DFT results

PF₅ [P6₃/mmc, #194], at 1 gigapascals by LDA -> calculated band gap 7.28 eV
Cd₂Ga₂S₅ [P3̄m1, #164] by HSE06+D3 -> volume 21.5 Å³/atom
Mg₄ZnS₂Se₃ [Imm2, #44], (001)-plane biaxial strain: +1.5% by r2SCAN+D4 -> volume 24.0 Å³/atom
HfRhAs [F-43m], on the lattice of TiRhAs by r2SCAN -> lowest optical phonon at the zone centre (negative if imaginary) 209.8 cm⁻¹, mean electronic relative permittivity 14.42, long-wavelength refractive index (mean over directions) 3.797, birefringence (extraordinary less ordinary index) 0.000
Zr₂CdN [Cmcm, #63] by r2SCAN (remark: without LO-TO splitting) -> highest zone-center phonon 519 cm-1
ordered Ba₀.₅Ca₀.₅As [P6̄m2, #187], -1% uniaxial strain parallel to [11̄00] by SG4 -> lowest optical phonon at the zone centre (negative if imaginary) 94.82 cm⁻¹
CdZn₃Se₂Te₂ [Cm, #8], biaxially strained by +3.6% in the (001) plane, cell otherwise fixed by PBEsol -> energy relative to the unstrained cell 23.51 meV/atom, mean in-plane stress, positive in tension 3.650 GPa
Ru₂CuPtO₈ [Immm, #71], biaxially strained by -1.5% in the (100) plane, cell otherwise fixed by r2SCAN+SOC -> density of states within about 0.4 eV of the Fermi level 0.574 states/eV per atom, energy relative to the unstrained cell 7.415 meV/atom, mean in-plane stress, positive in tension -7.821 GPa
Zn₄Cd₂Te₅Se [Cm, #8] by BLYP -> hole mass (harmonic mean over directions) 0.183 m_e
Mn₂FeOsSi₈ [I4/mmm, #139] by PET-OMat-S (machine-learned potential) -> volume 13.5 Å³/atom
Cs₂TeF₄Cl₂ [I4/mmm, #139] by r2SCAN -> formation energy -2.24 eV/atom
CsNbI6 [R-3m] by r2SCAN+D3(BJ) (remark: doubtful) -> mean electronic relative permittivity 6.495, long-wavelength refractive index (mean over directions) 2.549
Ca₂IrB [R3m, #160] by r2SCAN -> resistivity times mean free path, ρλ (along c) 36.06 10⁻¹⁶ Ω m²
MgSn₂S₂Se [Immm, #71] by LAK (remark: doubtful) -> hole mass (harmonic mean over directions) 0.231 m_e
Ca3Ga2O6 [I4/mmm] by DD-r2SCANH -> calculated smallest direct gap 5.439 eV
ZrTiAg [I4mm, #107], +2% uniaxial strain parallel to [100] by PBEsol -> calculated band gap 0.00 eV
zincblende CdSe [F4̄3m, #216], (110)-plane biaxial strain: +1% by r2SCAN -> lowest optical phonon at the zone centre (negative if imaginary) 160.2 cm⁻¹, mean lattice thermal conductivity at 300 K 9.012 W/(m K), mean lattice thermal conductivity at 300 K with a single isotope of each element 9.311 W/(m K) [observed: unstrained CdSe (P63mc): thermal conductivity = 9 W/(m K) (300 K, approximate)]
CdI2-type SiS₂ [P3̄m1, #164], +0.5% uniaxial strain parallel to [112̄0] by PBEsol+D3(BJ) -> energy relative to the unstrained cell 0.278 meV/atom, uniaxial stress, positive in tension 1.032 GPa
TaTi₂SiC₄ [P3m1, #156] by HSE06 -> elastic constant C33 314.6 GPa, elastic constant C44 47.88 GPa, Poisson's ratio (Hill average) 0.339, longitudinal speed of sound in a polycrystal 7.091 km/s, transverse speed of sound in a polycrystal 3.498 km/s, elastic Debye temperature 502.6 K
InNbO₄ [Pnc2, #30] by r2SCAN+D3(BJ)-ATM -> lowest optical phonon at the zone centre (negative if imaginary) 129.1 cm⁻¹, mean electronic relative permittivity 4.825, long-wavelength refractive index (mean over directions) 2.197
PdSn₂ [Fm3̄m, #225], +1.5% uniaxial strain parallel to [001] by PET-OMAD-S (machine-learned potential) (remark: without LO-TO splitting) -> highest zone-center phonon 137 cm-1
Ba₄SiGeS₄Se₄ [Pm, #6] by DD-RSH-CAM -> calculated band gap 3.89 eV
NbHfB₂ [Amm2, #38] by vdW-DF3-opt1 -> volume 12.0 Å³/atom
Ti2ZnPb [P4/mmm] by PET-MAD-S 1.6 (machine-learned potential) -> shear modulus (Hill average) 45.63 GPa, Young's modulus (Hill average) 118.6 GPa, elastic constant C11 131.1 GPa, elastic constant C12 67.44 GPa, elastic constant C13 87.34 GPa, elastic constant C33 154.7 GPa